Calculated properties

compound & functional & remark & result \\
\hline
HgCdTe2 (001) [P-4m2] [zincblende (100)]/Mg2Ge (110) [Fm-3m] & r²SCAN+rVV10 & - & work of separation 0.73 J/m²; shortest distance across 2.72 Å; interface dipole 0.14 eV \\
monolayer SnO on In(001) & r²SCAN+rVV10 & - & unrelaxed work of separation 0.352 J/m²; spacing 3.183 Å; work function of the contact 4.048 eV; change of vacuum level on adding the sheet -0.222 eV \\
Zn0.375Cd0.625S0.1875Se0.8125/GaAs0.0625P0.3125Sb0.625 interface, coherently strained to (110)-oriented InP & HSE06 + SOC & - & hole barrier from the first layer into the second -1.369 eV; calculated first layer's gap 1.742 eV; calculated second layer's gap 0.837 eV \\
Tb on a BAs (001) substrate & r²SCAN with HSE06 band edges & this method failed a lab check: a barrier's change between two contacts on one III–V crystal; this method failed a lab check: a barrier's change between two nitrides or other such compounds on Si or Ge; 4f levels left out & electron barrier 0.92 eV; hole barrier 0.84 eV \\
GaN with a Lu0.8Hf0.2O1.6 overlayer & r2SCAN meta-GGA & a learned potential made the glass & insulator density 9.292 g/cm³; insulator's optical permittivity 3.752 \\
Rh2Si on a Si (001) substrate, with interfacial Ga & r2SCAN meta-GGA & - & interface energy 0.34 J/m² \\
ZrNi3 (0001) [P6_3/mmc]/ZrO2 (111) [Fm-3m] interface & r²SCAN+rVV10 with HSE06 band edges & this method failed a lab check: a barrier's change between two metals on one substrate & electron barrier 1.08 eV; hole barrier 3.92 eV \\
CoSi2 (110) covered by Ag (111) & r²SCAN+rVV10 & - & work of separation 2.35 J/m²; work of adhesion (at most twice the metal's surface energy) 2.35 J/m²; contact angle 26 degrees; spacing 2.21 Å \\
InSb with a Hf0.5La0.5O1.27N0.32 overlayer & dielectric-dependent PBE0 & a learned potential made the glass; this method failed its lab check & calculated insulator gap 4.425 eV \\
TiAlN2 (001) [P4/mmm] [rock salt (100)]/SrO (100) [Fm-3m] interface & r²SCAN+rVV10 with HSE06 band edges & this method failed a lab check: a barrier's change between two metals on one substrate & electron barrier 0.29 eV; hole barrier 4.49 eV \\
CaCl2 (100) [Pnnm]/Sb2TeSe2 (0001) [R3m] interface & r²SCAN+rVV10 with HSE06 band edges & - & valence offset (film less substrate) -3.90 eV; conduction offset (film less substrate) 2.64 eV \\
Zn (0001) [P6_3/mmc]/GeSb2Te4 (0001) [R-3m] & r²SCAN+rVV10 & this method failed a lab check: work of separation & work of separation 0.48 J/m² \\